{"compound": "(100) Mg5SSe3Te surface", "space_group": "No. 44", "system": "slab thickness = 6.4 Å", "method": "TPSS", "remark": "doubtful: it includes the strain energy of another functional's geometry", "surface energy γ [J/m2]": 0.45}
{"compound": "(010) CdMg5 surface", "space_group": "No. 12", "system": "slab thickness = 9.5 Å", "method": "PET-OMAD-S (machine-learned potential)", "surface energy γ [J/m2]": 0.76}
{"compound": "(100) As2BaCuRu surface", "space_group": "No. 119", "system": "slab thickness = 6.2 Å", "method": "r²SCAN+rVV10", "remark": "doubtful: it includes the strain energy of another functional's geometry", "surface energy γ [J/m2]": 0.97}
{"compound": "(100) NiSi2Zr surface", "space_group": "No. 31", "system": "slab thickness = 3.9 Å", "method": "PET-OMat-S (machine-learned potential)", "surface energy γ [J/m2]": 1.44}
{"compound": "(100) ordered In0.5Ga0.5P surface", "space_group": "No. 31", "system": "slab thickness = 10.0 Å", "method": "MACE-MPA-0 (machine-learned potential)", "surface energy γ [J/m2]": 0.61}
{"compound": "(11-20) LaNaOSe surface", "space_group": "No. 160", "system": "slab thickness = 6.0 Å", "method": "DFT (r2SCAN)", "remark": "doubtful: it includes the strain energy of another functional's geometry", "surface energy γ [J/m2]": 0.66}
{"compound": "(001) O3SnZn surface", "space_group": "No. 12", "system": "slab thickness = 18.0 Å", "method": "optB88-vdW", "remark": "doubtful: it includes the strain energy of another functional's geometry", "surface energy γ [J/m2]": 0.89}
{"compound": "(110) CNZr2 surface", "space_group": "No. 123", "system": "slab thickness = 13.8 Å", "method": "PW91", "remark": "doubtful: it includes the strain energy of another functional's geometry", "surface energy γ [J/m2]": 1.41}
{"compound": "(001) MgO2Sr surface", "space_group": "No. 62", "system": "slab thickness = 10.8 Å", "method": "PBE+D3(BJ)", "remark": "doubtful: it includes the strain energy of another functional's geometry", "surface energy γ [J/m2]": 1.45}
{"compound": "(010) HfO8Sn3 surface", "space_group": "No. 65", "system": "slab thickness = 10.3 Å", "method": "DFT (r2SCAN)", "remark": "doubtful: it includes the strain energy of another functional's geometry", "surface energy γ [J/m2]": 1.44}
{"compound": "Mg3Cd2O5", "space_group": "Immm", "system": "(010) surface, 6.7 Å film", "method": "r²SCAN+D3(BJ)-ATM", "surface energy γ [J/m2]": 0.99}
{"compound": "(110) GeSiW surface", "space_group": "No. 107", "system": "slab thickness = 4.6 Å", "method": "PET-MAD-S 1.6 (machine-learned potential)", "surface energy γ [J/m2]": 1.91}
{"compound": "(110) AsGa surface", "system": "slab thickness = 10.0 Å", "method": "DFT (PBE)", "remark": "doubtful: it includes the strain energy of another functional's geometry", "surface energy γ [J/m2]": 0.61, "measured": "surface energy 0.86 J/m² (zinc-blende, (110) face)"}
{"compound": "CuPt-ordered InAlP2", "space_group": "R3m", "system": "(11-20) surface, 4.0 Å film", "method": "DFT (PBEsol)", "remark": "doubtful: it includes the strain energy of another functional's geometry", "surface energy γ [J/m2]": 0.65}
{"compound": "(100) Fe2GdGe2 surface", "space_group": "No. 139", "system": "slab thickness = 4.0 Å", "method": "MACE-MPA-0 (machine-learned potential)", "surface energy γ [J/m2]": 1.37}
{"compound": "(001) AlO3Sc surface", "space_group": "No. 12", "system": "slab thickness = 12.8 Å", "method": "SevenNet-0 (machine-learned potential)", "surface energy γ [J/m2]": 0.89}
{"compound": "AgAl", "space_group": "R-3m", "system": "(11-20) surface, 7.3 Å film", "method": "DFT (PBEsol)", "surface energy γ [J/m2]": 1.01}
{"compound": "(11-20) N2SiZn surface", "space_group": "No. 156", "system": "slab thickness = 7.6 Å", "method": "PET-OMat-S (machine-learned potential)", "surface energy γ [J/m2]": 1.03}
{"compound": "(11-20) FeMnNi surface", "space_group": "No. 156", "system": "slab thickness = 3.6 Å", "method": "DFT (r2SCAN)", "remark": "doubtful: it includes the strain energy of another functional's geometry", "surface energy γ [J/m2]": 3.11}
{"compound": "(11-20) BaBrPYb surface", "space_group": "No. 160", "system": "slab thickness = 6.7 Å", "method": "DFT (PBE)", "surface energy γ [J/m2]": 0.62}
{"compound": "(100) Ge2NiTi surface", "space_group": "No. 31", "system": "slab thickness = 7.7 Å", "method": "DFT (PBEsol)", "surface energy γ [J/m2]": 1.31}
{"compound": "(11-20) rhombohedral Al4C3 surface", "system": "slab thickness = 6.6 Å", "method": "DFT (r2SCAN)", "surface energy γ [J/m2]": 1.98}
{"compound": "(110) thortveitite-type In2O7Si2 surface", "system": "slab thickness = 15.4 Å", "method": "MACE-MPA-0 (machine-learned potential)", "surface energy γ [J/m2]": 0.80}
{"compound": "(001) Ge6HfTa2 surface", "space_group": "No. 21", "system": "slab thickness = 20.5 Å", "method": "DFT (PBEsol)", "surface energy γ [J/m2]": 2.16}